Simulation summary

- pristine Ni(111), O atom (in C5MoO5; bonded to C, and to Ni of the surface; one of 2 alike) of reacted Mo(CO)6 (split into C5MoO5 (on Ni) and CO (on Ni)), surface concentration Γ = 1.20 nm⁻²: RPBE ΔSCF on r2SCAN+rVV10 geometries (remark: not checked against measurements; other products may be lower) core-level O 1s binding-energy shift (relative to O bonded to C in gaseous hexacarbonylmolybdenum, after adding the adsorbate-free surface's work function) -3.73 eV
- amorphous phase of In-Ga-Zn-O with 1:3:6 cation stoichiometry, O atom (bonded to 1 In and 2 Zn at 1.92 to 2.02 Å), pristine, quenched model 7: LAK on r2SCAN geometries (remark: such values missed their lab check; a learned potential made the glass) quadrupole coupling C_Q of ¹⁷O 5.04 MHz
- a single Ti adatom on bare InP(110): HSE06+D3(BJ)//r2SCAN+rVV10 (remark: the same calculation in r2SCAN+rVV10 missed its lab check on metal adatoms; the adatom is metastable, as it's lower once it enters or rearranges the surface; it lies within the top layers, so is no ordinary adatom) adsorption energy from the free atom (negative if bound) -3.608 eV
- non-crystalline Al₂O₃ carrying 7.2 OH per nm² of surface, surface Al atom (bonded to 3 O, and to O of the adsorbate; 1.5 Å below the adsorbate-free surface's top heavy atom) beside intact adsorbed Ti(OiPr)4, surface concentration Γ = 0.45 nm⁻²: PBEsol ΔSCF on r2SCAN+rVV10 geometries (remark: its lab check passed, but had no case like this; one small patch, and a learned potential made the glass; the surface is metastable, as it has a lower form; a bond of the surface opens) core-level Al 2p3/2 binding-energy shift (relative to the substrate's own line) 0.37 eV
- RhSi (Pnma, no. 62), vacancy-mediated molybdenum diffusion, Rh sublattice, paired with V_Rh, lattice parameters b < a < c: optB86b-vdW on r2SCAN geometries (remark: not checked against measurements; an upper bound; activation energies built on it missed their lab check) migration barrier (along [010]) 2.63 eV, upper bound on the migration barrier (within the (001) plane) 2.84 eV, upper bound on the migration barrier (in all three dimensions) 3.38 eV, top of the highest hop in which the guest moves (above the lowest guest-vacancy pair) 2.63 eV
- the gas-phase abstraction Ta(CH3)3Cl2 + O → Ta(CH2)(CH3)2Cl2 + OH: PW6B95-D3(BJ)//ωB97X-D3(BJ) (remark: the same calculation in ωB97M-V missed its lab check on activation energies; the saddle lies below the separated products) activation enthalpy at 298 K (from separated reactants, triplet path) -127.4 kJ/mol
- sphalerite (ZnS), vanadium-for-zinc substitution, lowest-energy configuration for each charge state: DD-r2SCAN (remark: not checked against measurements) lowest principal value of the elastic dipole (positive if it expands the crystal) (charge 0) 2.0 eV, middle principal value of the elastic dipole (positive if it expands the crystal) (charge 0) 2.0 eV, highest principal value of the elastic dipole (positive if it expands the crystal) (charge 0) 4.7 eV
- bond scission in SiHCH₃* yielding SiCH₃* + H* on Si-terminated HfSi(210) (axes chosen so that b < c < a): rev-vdW-DF2 Si-H distance in the transition state (breaking bond) 2.17 Å, magnitude of the transition state's imaginary frequency (rigid slab) 402 cm-1, net Bader charge on the adsorbate in the transition state -0.65 e, zero-point correction to the forward barrier -0.10 eV
- F at the Ru(0001)/Si-terminated 3C-SiC(111) coincidence interface, areal solute density 1/0.76 nm⁻², commensurate 4:3 surface cells, θ = 30°, ε(SiC) = 1.4%, 1.4%: RPBE (remark: the same calculation in r2SCAN missed its lab check; an idealized interface, with no sites tried inside the SiC; includes a transfer of charge that parted faces wouldn't have) Rice-Wang change in the work of separation per solute atom (negative if embrittling) (solute on the SiC fracture surface) -4.50 eV
- otherwise H-covered Si(110), reaction F* + H* → HF(g) (recombinative desorption) at two top atoms that face each other across a trough (Ge-F and Ge-H), 1.25 nm² cell: transition-state theory on HSE06-D3(BJ)//r2SCAN+rVV10 (remark: r2SCAN+rVV10 missed its lab check on barriers; the products lie above the transition state) log10 of the rate constant of crossing the barrier in s⁻¹ (400 °C) 0.0, log10 of the rate constant of crossing the barrier in s⁻¹ (600 °C) 3.3, log10 of the rate constant of crossing the barrier in s⁻¹ (800 °C) 5.3, log10 of the rate constant of crossing the barrier in s⁻¹ (1000 °C) 6.7
- oxygen interstitial close to the amorphous HfO₂/amorphous InGa₃Zn₂O₈ interface, 6.3 Å into the amorphous InGa3Zn2O8 from interface 1, bonded to 1 Ga + 1 O at charge +1, bonded to 1 Ga + 1 In + 2 Zn at charge -2: r²SCAN (remark: one site in one model; a metastable level in HSE06; the glass itself may hold the carrier; includes a wider rearrangement of the stack; the defect moves or rebonds away from this site; not converged with the cell's size; its depth differs with its charge; the same calculation in HSE06 missed its lab check) transition level above valence band of amorphous InGa3Zn2O8 (0/-1) 1.57 eV, transition level above valence band of amorphous InGa3Zn2O8 (-1/-2) 0.64 eV
- Ta(CH3)3Cl2 adsorbed on Al-terminated Al3Ta(110) precovered with 7.2 CH3 per nm², 1.4 nm² cell: optB88-vdW//rev-vdW-DF2 (remark: the same calculation in rev-vdW-DF2 missed its lab check on clean surfaces; the layer has a lower arrangement that the search missed) adsorption energy (negative if bound) -0.50 eV
- pristine Mo(110), C atom (bonded to 3 H and N; C-N 1.45 Å) of intact adsorbed Mo(NMe2)4, surface concentration Γ = 0.89 nm⁻²: RPBE ΔSCF on r2SCAN+rVV10 geometries (remark: not checked against measurements; partly dissociated, with a bond stretched by over 18%; the hole is probably overscreened in this small cell; a charge-transfer final state, so the main line may lie higher) core-level C 1s binding-energy shift (relative to C bonded to 3 H and N in gaseous Mo(NMe2)4, after adding the adsorbate-free surface's work function) 0.29 eV
- neutral hydrolysis of the Ti–N bond of Ti(OH)₃-NHTi(OH)₃ (a model cluster for the oxidized titanium nitride surface) in water, 3 extra explicit H2O, pure water, hydrolysis reaction: B3LYP-D4/C-PCM (remark: this method missed its lab check; the metal has fewer neighbors than in many solids, so may react far more easily than its film; the metal may hold too few waters; ωB97M-V's barriers on metals are below measured ones; forms with a further bridge, which can be much lower, were left out) Gibbs energy rise at 25 °C (between the two points that set ωB97M-V's barrier) 27.8 kJ/mol
- Ti(OiPr)4 adsorbed on bare In0.5Ga0.5As(110), adsorbed without dissociation, 0.51/nm²: r2SCAN+rVV10 (remark: the alloy is an ordered stand-in) shortest bond from adsorbate Ti to surface As 3.10 Å, shortest bond from adsorbate O to surface In 2.33 Å, shortest bond from adsorbate O to surface Ga 2.07 Å, largest change in Ti-O bond length on adsorption 0.118 Å, largest change in C-O bond length on adsorption 0.055 Å
- monoclinic HfO₂ (P2₁/c, no. 14), complex of interstitial nitrogen and a titanium-for-hafnium substitution, charge +2, spin 1/2, about C1 symmetry, nucleus: Hf with 7 O at 2.06 to 2.28 Å and 1 N at 2.43 Å, 2.43 Å from the atom with the most spin: HSE06 net spin on the atom (in its Voronoi cell) -0.007 electrons, net p spin on the atom (in its PAW sphere) -0.001 electrons, net d spin on the atom (in its PAW sphere) -0.006 electrons